We ran DFT-PBEsol on CuAgAlFeS4 (P2, no. 3) ((2,2) superlattice) (remark: not the ground state) and found that its average distance from Cu to its 4 nearest neighbors is 2.286 Å and its average distance from Ag to its 4 nearest neighbors is 2.459 Å.